DFT results

* Ga2AlAs3 (gallium aluminum arsenide) (Cmc2_1), uniaxial strain ∥ [100]: -1.5%, transverse dimensions constant: GFN1-xTB (tight binding) energy relative to the unstrained cell 1.719 meV/atom, uniaxial stress, positive in tension -1.616 GPa
* intermetallic RuIn2 (Fddd): GGA-PBEsol formation energy 0.01 eV/atom